Computed values

KSO<sub>4</sub> (P-1) was studied in DFT-LDA (remark: doubtful: it includes the strain energy of another functional's geometry), where its enthalpy of formation equals -1.82 eV per atom. Measurements on KSO4 (P-1) find a formation enthalpy of -1918 kJ/mol for K2S2O8 (triclinic).
Within DFT (PBEsol), TiMo<sub>2</sub>Sb (titanium molybdenum antimonide) (Ama2) is found to have an enthalpy of formation of -0.27 eV per atom.